Relaxed structures from a DFT study of Cl on C's site at the Si core of the Frank partial of vacancy type in SiC (P63mc)

They can include metastable forms and reference structures, such as a clean host or a free molecule. Learned potentials proposed many of the starting structures, and made any amorphous part.

The defect in the dipole's cell (C359ClSi360, charge +3), relaxed in r2SCAN:
720
Lattice="15.9459 -19.0004 0.0069 16.0182 19.0004 0.1043 0 0 12.3107" pbc="T T T"
Si 21.265 -10.884 0.046
C 15.934 -9.076 0.032
Si 19.469 -8.437 0.049
C 14.191 -6.494 0.049
C 21.251 -8.992 0.053
Si 24.796 -8.042 0.069
C 19.475 -6.547 0.068
C 24.797 -6.156 0.071
Si 15.975 -5.934 0.065
Si 21.225 -5.877 0.071
C 16.023 -4.062 0.096
C 21.237 -4.002 0.086
C 10.709 -3.71 0.066
Si 17.78 -3.442 0.098
Si 12.546 -3.338 0.098
C 17.86 -1.567 0.125
Si 16.115 -0.936 0.142
Si 21.307 -0.917 0.114
C 8.99 2.866 0.118
C 19.472 3.428 0.137
Si 21.215 4.012 0.134
Si 16.015 4.062 0.139
C 10.688 5.607 0.114
Si 7.121 5.748 0.067
C 16.004 5.934 0.115
C 21.266 5.86 0.105
Si 12.454 6.376 0.115
Si 17.759 6.58 0.107
C 7.127 7.658 0.067
C 12.466 8.256 0.096
C 17.766 8.468 0.089
Si 10.658 8.68 0.088
Si 15.988 9.08 0.09
C 10.661 10.569 0.07
C 12.69 -1.512 0.176
Si 10.979 -0.87 0.229
C 16.106 0.929 0.163
C 21.253 0.918 0.218
Si 14.372 1.552 0.19
Si 19.494 1.563 0.181
C 14.284 3.411 0.152
Si 10.731 3.747 0.15
C 11.043 0.919 0.286
Si 9.223 1.025 0.395
Si 6.367 0.231 1.225
C 8.001 -3.319 1.409
Si 4.469 -2.304 1.424
C 4.504 -0.356 1.351
Si 0.831 0.328 1.437
C 16.8 -16.75 1.48
C 18.624 -14.197 1.525
C 13.239 -14.038 1.511
Si 15.046 -13.482 1.52
C 15.041 -11.572 1.546
C 9.726 -11.116 1.525
Si 13.284 -10.828 1.541
C 7.945 -8.39 1.507
Si 11.512 -8.151 1.542
C 6.167 -5.674 1.481
Si 7.972 -5.223 1.466
C 2.637 -2.901 1.453
Cl 25.361 0.429 1.452
Si 27.597 0.578 1.55
C 6.356 2.287 1.482
Si 2.685 2.883 1.476
Si 20.414 -13.516 1.551
C 20.403 -11.585 1.576
Si 18.61 -10.996 1.564
C 18.596 -9.096 1.582
C 13.262 -8.94 1.557
C 23.923 -8.741 1.605
Si 16.826 -8.459 1.578
Si 22.115 -8.308 1.598
C 16.839 -6.57 1.601
C 22.113 -6.43 1.61
C 11.517 -6.271 1.558
Si 18.6 -5.942 1.61
Si 13.335 -5.835 1.591
Si 23.857 -5.714 1.608
C 18.636 -4.065 1.633
C 13.394 -3.986 1.633
C 23.831 -3.863 1.612
Si 15.174 -3.42 1.641
Si 20.375 -3.412 1.632
Si 9.818 -3.011 1.608
Si 25.535 -3.014 1.609
C 29.132 -2.938 1.584
Si 24.013 -1.381 1.611
C 30.93 -0.304 1.558
C 27.396 2.503 1.591
Si 29.239 3.052 1.594
Si 8.042 3.309 1.632
Si 23.846 3.772 1.613
C 8.031 5.221 1.618
C 23.926 5.616 1.604
C 18.631 5.939 1.648
Si 25.746 5.989 1.615
Si 9.777 6.098 1.645
Si 20.399 6.525 1.638
C 9.796 7.985 1.629
Si 7.982 8.374 1.608
C 15.122 8.425 1.633
C 20.413 8.398 1.622
Si 23.993 8.726 1.617
Si 13.328 8.939 1.631
Si 18.65 9.085 1.624
C 13.32 10.843 1.612
C 18.642 10.98 1.609
Si 11.513 11.291 1.607
Si 22.203 11.419 1.606
Si 16.86 11.634 1.608
C 11.501 13.217 1.599
C 16.847 13.556 1.591
Si 13.233 14.072 1.592
Si 18.647 14.174 1.583
Si 15.003 16.749 1.569
C 15.273 -1.555 1.684
C 20.468 -1.547 1.656
Si 13.543 -0.916 1.714
Si 18.698 -0.939 1.668
C 13.564 0.926 1.744
C 18.65 0.926 1.695
Si 16.919 1.566 1.698
C 11.675 3.323 1.701
C 22.066 3.348 1.671
C 16.877 3.442 1.679
Si 13.402 3.992 1.689
Si 18.612 4.069 1.671
C 13.368 5.844 1.658
Si 15.119 6.539 1.652
C 9.95 -1.18 1.797
Si 11.823 1.508 1.801
Si 22.084 1.507 1.804
C 8.766 -0.069 2.044
C 7.288 -0.56 2.613
Si 7.186 -2.51 2.903
Si 3.588 0.308 2.924
C 14.066 -16.688 3.025
Si 15.907 -16.088 3.027
Si 8.846 -7.849 3.045
C 8.832 -5.953 3.022
Si 5.317 -4.945 3.012
C 5.351 -3.002 2.973
C 1.739 -0.323 2.967
C 3.598 2.24 3.006
Si 5.416 2.91 3.03
C 15.921 -14.17 3.055
Si 17.724 -13.551 3.068
Si 12.381 -13.303 3.055
C 17.718 -11.635 3.097
C 12.378 -11.397 3.076
Si 15.944 -10.969 3.091
Si 21.265 -10.885 3.124
Si 10.635 -10.573 3.065
C 15.933 -9.077 3.11
C 21.251 -8.993 3.131
C 10.597 -8.687 3.074
Si 14.175 -8.371 3.103
Si 19.469 -8.438 3.127
Si 24.797 -8.044 3.144
C 14.191 -6.494 3.127
C 19.474 -6.548 3.147
C 24.798 -6.159 3.142
Si 15.975 -5.934 3.143
Si 10.66 -5.573 3.096
Si 26.53 -5.287 3.147
C 10.708 -3.71 3.143
C 26.51 -3.331 3.146
Si 28.201 -2.366 3.124
C 28.148 -0.274 3.105
Si 30.06 0.366 3.118
C 5.388 4.874 3.082
C 26.597 5.219 3.147
Si 7.121 5.748 3.145
Si 23.063 6.331 3.15
C 7.127 7.658 3.144
C 10.662 10.568 3.148
C 21.305 10.848 3.147
Si 14.179 11.546 3.148
Si 19.54 11.59 3.144
C 14.154 13.492 3.134
C 19.532 13.508 3.125
Si 15.94 14.184 3.128
C 15.917 16.117 3.11
Si 17.747 16.751 3.095
Si 21.223 -5.878 3.153
C 16.024 -4.062 3.175
C 21.232 -4.003 3.171
Si 17.781 -3.441 3.18
Si 22.955 -3.355 3.183
Si 12.545 -3.338 3.176
C 17.865 -1.564 3.212
C 23.091 -1.425 3.188
Si 16.118 -0.935 3.225
Si 21.281 -0.917 3.213
Si 19.451 1.561 3.237
C 8.99 2.866 3.196
C 24.681 3.085 3.156
Si 26.535 3.303 3.152
C 14.285 3.411 3.232
C 19.464 3.429 3.209
Si 10.731 3.747 3.228
Si 21.21 4.013 3.199
Si 16.017 4.061 3.219
C 10.688 5.607 3.192
C 16.005 5.933 3.194
C 21.264 5.86 3.174
Si 12.454 6.375 3.193
Si 17.76 6.579 3.186
C 23.075 8.199 3.153
C 12.466 8.256 3.174
C 17.766 8.468 3.167
Si 10.658 8.679 3.166
Si 21.318 8.963 3.158
Si 15.989 9.08 3.168
C 15.976 10.983 3.15
C 12.689 -1.513 3.255
Si 10.978 -0.87 3.307
C 16.118 0.931 3.252
C 21.151 0.908 3.266
Si 14.377 1.552 3.274
C 11.042 0.919 3.365
Si 24.102 1.37 3.433
Si 9.222 1.025 3.473
Si 6.366 0.231 4.303
C 4.503 -0.356 4.43
Si 7.972 -5.223 4.543
C 8.001 -3.319 4.486
C 2.637 -2.901 4.531
Si 4.468 -2.304 4.502
Si 0.829 0.327 4.521
C 16.799 -16.751 4.559
C 18.624 -14.198 4.603
C 13.234 -14.046 4.589
Si 15.04 -13.486 4.599
Si 20.414 -13.516 4.629
C 15.04 -11.574 4.625
C 9.729 -11.109 4.602
Si 18.61 -10.996 4.643
Si 13.284 -10.828 4.618
C 13.262 -8.94 4.635
C 7.944 -8.389 4.583
Si 11.511 -8.151 4.619
C 11.516 -6.271 4.635
C 6.166 -5.673 4.558
C 30.934 -0.308 4.648
C 25.304 0.423 4.554
Si 27.253 0.53 4.616
C 6.355 2.287 4.56
Si 2.683 2.882 4.554
C 20.403 -11.585 4.654
C 18.597 -9.096 4.66
C 23.925 -8.742 4.682
Si 16.827 -8.459 4.656
Si 22.116 -8.31 4.676
C 16.839 -6.57 4.68
C 22.116 -6.436 4.688
Si 18.601 -5.941 4.689
Si 13.335 -5.836 4.668
Si 23.864 -5.727 4.689
C 18.637 -4.065 4.714
C 13.394 -3.987 4.711
C 23.848 -3.896 4.693
Si 15.174 -3.421 4.72
Si 20.376 -3.41 4.721
Si 9.818 -3.012 4.686
Si 25.508 -2.996 4.685
C 29.129 -2.939 4.666
Si 24.224 -1.137 4.678
Si 22.077 1.55 4.741
C 27.376 2.506 4.67
Si 29.213 3.03 4.674
Si 8.041 3.309 4.71
C 22.057 3.39 4.737
Si 23.841 3.83 4.687
Si 18.62 4.066 4.75
C 8.031 5.221 4.696
C 23.924 5.654 4.694
C 13.368 5.843 4.736
C 18.634 5.937 4.728
Si 25.748 6.002 4.687
Si 9.777 6.097 4.723
Si 15.119 6.539 4.73
Si 20.403 6.521 4.716
C 9.797 7.984 4.707
Si 7.982 8.373 4.685
C 15.122 8.425 4.71
C 20.415 8.396 4.7
Si 23.992 8.727 4.693
Si 13.328 8.939 4.709
Si 18.651 9.084 4.702
C 13.321 10.842 4.69
C 18.643 10.979 4.687
Si 11.513 11.29 4.686
Si 22.202 11.42 4.683
Si 16.861 11.633 4.686
C 11.501 13.214 4.677
C 16.846 13.556 4.669
Si 13.231 14.075 4.672
Si 18.646 14.174 4.661
Si 15 16.748 4.651
C 15.271 -1.556 4.762
C 20.471 -1.544 4.755
Si 13.542 -0.916 4.792
Si 18.706 -0.936 4.758
C 13.563 0.926 4.823
C 18.683 0.931 4.8
Si 16.938 1.567 4.794
C 11.675 3.323 4.778
C 16.884 3.441 4.76
Si 13.402 3.992 4.767
C 9.95 -1.18 4.875
Si 11.823 1.508 4.878
C 8.765 -0.07 5.122
C 7.288 -0.56 5.691
Si 7.186 -2.51 5.981
C 1.738 -0.324 6.047
Si 3.586 0.307 6.003
C 14.054 -16.694 6.101
Si 15.895 -16.094 6.104
C 15.918 -14.173 6.132
Si 17.722 -13.554 6.145
Si 12.384 -13.306 6.133
Si 10.635 -10.57 6.144
Si 8.846 -7.848 6.122
C 8.832 -5.952 6.1
Si 5.317 -4.945 6.09
C 5.351 -3.003 6.051
Si 24.738 1.249 6.089
C 3.597 2.239 6.084
Si 5.415 2.91 6.108
C 17.718 -11.637 6.174
C 12.375 -11.399 6.154
Si 15.944 -10.97 6.169
Si 21.265 -10.886 6.202
C 15.933 -9.077 6.188
C 21.252 -8.994 6.209
C 10.597 -8.685 6.152
Si 14.175 -8.371 6.181
Si 19.471 -8.437 6.205
Si 24.8 -8.048 6.224
C 14.192 -6.494 6.205
C 19.478 -6.545 6.224
C 24.803 -6.17 6.224
Si 15.975 -5.933 6.221
Si 21.23 -5.872 6.23
Si 10.659 -5.573 6.174
Si 26.527 -5.282 6.223
C 21.252 -3.998 6.245
C 10.708 -3.711 6.221
Si 22.988 -3.332 6.231
C 26.501 -3.337 6.218
Si 28.18 -2.347 6.2
C 23.163 -1.421 6.217
C 28.098 -0.275 6.158
Si 30.003 0.357 6.18
C 24.652 3.054 6.213
Si 26.57 3.32 6.219
C 5.387 4.874 6.16
C 26.584 5.227 6.227
Si 7.121 5.747 6.223
Si 23.062 6.348 6.233
C 7.128 7.658 6.222
C 23.074 8.211 6.233
C 17.766 8.468 6.244
Si 10.66 8.678 6.244
Si 21.317 8.967 6.236
Si 15.989 9.08 6.245
C 10.664 10.564 6.226
C 21.304 10.851 6.224
C 15.976 10.983 6.228
Si 14.178 11.547 6.226
Si 19.539 11.591 6.222
C 14.154 13.492 6.212
C 19.532 13.509 6.203
Si 15.939 14.184 6.206
C 15.916 16.116 6.189
Si 17.745 16.75 6.173
C 16.024 -4.062 6.253
Si 17.781 -3.441 6.257
Si 12.545 -3.338 6.254
C 17.861 -1.566 6.289
C 12.688 -1.513 6.332
Si 16.117 -0.937 6.302
Si 21.364 -0.915 6.278
C 16.114 0.929 6.328
Si 19.553 1.566 6.323
C 8.99 2.866 6.274
C 14.286 3.411 6.309
C 19.483 3.429 6.29
Si 10.731 3.747 6.306
Si 21.224 4.012 6.284
Si 16.018 4.062 6.295
C 10.688 5.607 6.269
C 16.005 5.933 6.271
C 21.269 5.862 6.259
Si 12.454 6.375 6.271
Si 17.76 6.579 6.263
C 12.468 8.255 6.252
Si 10.977 -0.87 6.384
C 11.042 0.918 6.443
C 21.361 0.929 6.351
Si 14.377 1.551 6.351
Si 9.222 1.025 6.551
Si 6.366 0.231 7.381
C 4.504 -0.356 7.507
C 16.794 -16.753 7.635
C 6.166 -5.673 7.636
Si 7.971 -5.223 7.621
C 8 -3.319 7.564
C 2.637 -2.901 7.608
Si 4.468 -2.305 7.579
Si 0.816 0.325 7.594
C 25.343 0.416 7.608
C 6.355 2.287 7.637
Si 2.68 2.881 7.631
C 18.622 -14.199 7.68
C 13.235 -14.044 7.666
Si 15.04 -13.487 7.675
Si 20.413 -13.517 7.706
C 15.04 -11.573 7.702
C 20.402 -11.586 7.732
C 9.728 -11.104 7.68
Si 18.609 -10.996 7.72
Si 13.285 -10.827 7.696
C 18.597 -9.096 7.737
C 13.262 -8.939 7.712
Si 16.828 -8.459 7.733
C 7.945 -8.385 7.662
Si 11.511 -8.15 7.697
C 11.516 -6.271 7.713
Si 13.335 -5.836 7.746
C 29.121 -2.936 7.741
Si 24.236 -1.135 7.731
C 30.914 -0.308 7.715
Si 27.265 0.516 7.697
C 27.377 2.511 7.746
Si 29.21 3.03 7.749
C 16.846 13.556 7.746
Si 13.227 14.079 7.748
Si 18.646 14.174 7.738
Si 14.991 16.75 7.726
C 23.925 -8.744 7.761
Si 22.117 -8.309 7.753
C 16.841 -6.569 7.757
C 22.117 -6.435 7.765
Si 18.604 -5.939 7.765
Si 23.864 -5.722 7.763
C 18.643 -4.062 7.788
C 13.393 -3.987 7.788
C 23.848 -3.893 7.765
Si 15.173 -3.421 7.797
Si 20.387 -3.405 7.786
Si 9.818 -3.012 7.763
Si 25.508 -2.995 7.761
C 15.269 -1.556 7.839
C 20.491 -1.535 7.809
Si 18.72 -0.938 7.821
C 18.705 0.929 7.848
Si 8.041 3.309 7.787
C 16.886 3.441 7.834
C 22.075 3.37 7.829
Si 23.852 3.816 7.77
Si 13.402 3.992 7.844
Si 18.62 4.066 7.825
C 8.031 5.221 7.774
C 23.927 5.648 7.76
C 13.369 5.843 7.814
C 18.634 5.937 7.803
Si 25.748 6.007 7.773
Si 9.777 6.097 7.801
Si 15.119 6.539 7.807
Si 20.4 6.527 7.792
C 9.797 7.984 7.784
Si 7.982 8.372 7.763
C 15.122 8.425 7.788
C 20.414 8.4 7.777
Si 23.993 8.733 7.771
Si 13.328 8.939 7.786
Si 18.65 9.085 7.78
C 13.321 10.842 7.768
C 18.642 10.98 7.764
Si 11.513 11.292 7.763
Si 22.202 11.421 7.761
Si 16.86 11.634 7.763
C 11.5 13.215 7.755
Si 13.541 -0.916 7.869
C 13.563 0.926 7.899
Si 16.95 1.566 7.853
C 11.676 3.323 7.856
C 9.949 -1.18 7.952
Si 11.823 1.508 7.956
Si 22.162 1.533 7.968
C 8.765 -0.07 8.2
C 7.287 -0.561 8.769
Si 24.456 1.275 8.988
C 5.351 -3.003 9.128
Si 7.186 -2.51 9.059
C 1.737 -0.324 9.119
Si 3.586 0.307 9.078
C 14.054 -16.694 9.178
Si 15.895 -16.094 9.18
C 15.917 -14.173 9.21
Si 17.721 -13.554 9.222
Si 12.386 -13.298 9.209
C 12.381 -11.392 9.232
Si 15.944 -10.97 9.246
Si 10.637 -10.569 9.222
C 10.598 -8.684 9.231
Si 8.846 -7.847 9.201
C 8.832 -5.952 9.178
Si 5.317 -4.945 9.168
C 28.095 -0.276 9.246
C 3.597 2.239 9.16
Si 5.415 2.91 9.185
C 5.387 4.874 9.238
Si 17.745 16.75 9.249
C 17.717 -11.636 9.252
Si 21.265 -10.885 9.279
C 15.933 -9.077 9.265
C 21.252 -8.994 9.287
Si 14.175 -8.371 9.258
Si 19.471 -8.436 9.282
Si 24.799 -8.046 9.301
C 14.192 -6.494 9.282
C 19.478 -6.545 9.302
C 24.802 -6.168 9.302
Si 15.976 -5.933 9.298
Si 21.23 -5.87 9.304
Si 10.659 -5.573 9.252
Si 26.526 -5.28 9.3
C 16.025 -4.062 9.329
C 21.249 -3.995 9.32
C 10.708 -3.711 9.299
Si 17.783 -3.44 9.33
Si 12.544 -3.338 9.331
Si 22.982 -3.325 9.294
C 26.501 -3.335 9.3
Si 28.179 -2.348 9.277
C 23.149 -1.412 9.285
Si 30.003 0.357 9.253
C 24.691 3.089 9.279
Si 26.551 3.329 9.287
C 26.6 5.239 9.304
C 10.688 5.607 9.347
Si 7.121 5.747 9.301
C 16.006 5.933 9.348
C 21.265 5.867 9.331
Si 23.061 6.348 9.302
Si 12.454 6.375 9.348
Si 17.76 6.579 9.34
C 7.128 7.658 9.3
C 23.075 8.21 9.309
C 12.467 8.255 9.329
C 17.767 8.468 9.322
Si 10.659 8.678 9.321
Si 21.316 8.967 9.314
Si 15.989 9.08 9.323
C 10.664 10.565 9.303
C 21.304 10.851 9.302
C 15.976 10.983 9.306
Si 14.178 11.548 9.303
Si 19.539 11.591 9.3
C 14.153 13.493 9.288
C 19.532 13.509 9.281
Si 15.939 14.184 9.282
C 15.915 16.116 9.264
C 17.867 -1.563 9.357
C 12.687 -1.513 9.409
Si 16.121 -0.936 9.374
Si 21.338 -0.919 9.355
C 16.126 0.93 9.397
C 21.24 0.917 9.441
Si 14.382 1.551 9.424
Si 19.5 1.561 9.4
C 8.989 2.866 9.351
C 14.288 3.411 9.386
C 19.472 3.428 9.366
Si 10.73 3.747 9.383
Si 21.211 4.021 9.35
Si 16.019 4.06 9.372
Si 10.977 -0.87 9.462
C 11.04 0.918 9.519
Si 9.221 1.025 9.628
Si 6.366 0.231 10.458
C 8 -3.319 10.642
C 4.503 -0.356 10.584
C 25.284 0.422 10.597
C 16.798 -16.751 10.711
C 13.234 -14.045 10.744
C 7.945 -8.389 10.74
C 6.167 -5.673 10.714
Si 7.972 -5.223 10.699
C 2.637 -2.901 10.685
Si 4.468 -2.304 10.657
Si 0.828 0.327 10.666
Si 27.231 0.544 10.746
C 6.355 2.287 10.715
Si 2.683 2.882 10.708
C 18.624 -14.198 10.757
Si 15.04 -13.486 10.753
Si 20.414 -13.516 10.783
C 15.04 -11.573 10.78
C 20.402 -11.585 10.809
C 9.73 -11.107 10.759
Si 18.61 -10.996 10.797
Si 13.285 -10.827 10.775
C 18.597 -9.095 10.814
C 13.262 -8.938 10.791
C 23.924 -8.741 10.839
Si 16.827 -8.459 10.81
Si 22.116 -8.308 10.829
Si 11.512 -8.151 10.776
C 16.84 -6.57 10.834
C 22.116 -6.433 10.842
C 11.517 -6.271 10.791
Si 18.601 -5.941 10.842
Si 13.335 -5.835 10.823
Si 23.864 -5.721 10.836
C 23.847 -3.887 10.835
Si 9.818 -3.012 10.841
Si 25.507 -2.99 10.837
C 29.127 -2.937 10.816
Si 24.218 -1.13 10.791
C 30.932 -0.308 10.782
C 27.373 2.51 10.815
Si 29.21 3.03 10.821
Si 23.835 3.848 10.806
C 23.927 5.662 10.837
Si 25.756 6.003 10.847
Si 7.982 8.374 10.841
C 13.32 10.842 10.845
C 18.643 10.98 10.842
Si 11.513 11.292 10.84
Si 22.202 11.42 10.839
Si 16.86 11.634 10.841
C 11.5 13.216 10.832
C 16.846 13.556 10.824
Si 13.23 14.076 10.824
Si 18.646 14.174 10.816
Si 14.999 16.748 10.8
C 18.637 -4.065 10.865
C 13.394 -3.987 10.865
Si 15.174 -3.421 10.873
Si 20.377 -3.41 10.86
C 15.272 -1.555 10.913
C 20.473 -1.544 10.885
Si 13.542 -0.916 10.944
Si 18.706 -0.937 10.899
C 18.683 0.93 10.94
Si 16.937 1.566 10.939
Si 8.041 3.309 10.865
C 11.675 3.323 10.933
C 16.883 3.441 10.914
C 22.052 3.395 10.895
Si 13.402 3.992 10.92
Si 18.619 4.067 10.904
C 8.031 5.221 10.852
C 13.368 5.844 10.891
C 18.634 5.937 10.882
Si 9.777 6.098 10.878
Si 15.118 6.539 10.884
Si 20.402 6.523 10.872
C 9.796 7.985 10.862
C 15.122 8.425 10.865
C 20.415 8.397 10.856
Si 23.993 8.727 10.851
Si 13.328 8.939 10.864
Si 18.651 9.084 10.858
C 9.95 -1.18 11.03
C 13.563 0.926 10.972
Si 11.823 1.508 11.031
Si 22.027 1.559 10.987
C 8.765 -0.07 11.277
Si 24.262 1.431 11.653
C 7.287 -0.56 11.846
Si 7.186 -2.51 12.136
Si 5.317 -4.945 12.245
C 5.351 -3.003 12.206
C 1.739 -0.323 12.197
Si 3.588 0.308 12.156
C 3.598 2.24 12.238
C 14.064 -16.688 12.253
Si 15.905 -16.088 12.256
C 15.921 -14.17 12.287
Si 17.724 -13.552 12.3
Si 12.381 -13.306 12.285
C 17.718 -11.635 12.329
C 12.376 -11.399 12.309
Si 15.945 -10.969 12.323
Si 10.635 -10.573 12.302
C 10.598 -8.686 12.309
Si 14.176 -8.37 12.336
Si 8.846 -7.849 12.279
C 8.832 -5.953 12.256
Si 10.66 -5.573 12.33
C 23.112 -1.418 12.34
C 28.129 -0.269 12.296
Si 30.051 0.365 12.312
Si 5.416 2.91 12.263
C 24.672 3.052 12.346
C 5.388 4.874 12.315
C 15.917 16.117 12.342
Si 17.747 16.75 12.327
Si 26.528 -5.284 12.376
Si 22.962 -3.35 12.353
C 26.505 -3.327 12.373
Si 28.197 -2.359 12.353
Si 26.548 3.297 12.354
C 26.591 5.212 12.384
Si 23.063 6.336 12.393
C 23.075 8.202 12.389
Si 21.317 8.965 12.392
C 21.305 10.849 12.38
C 15.976 10.983 12.383
Si 14.179 11.547 12.38
Si 19.539 11.59 12.378
C 14.155 13.492 12.365
C 19.532 13.508 12.358
Si 15.94 14.184 12.36
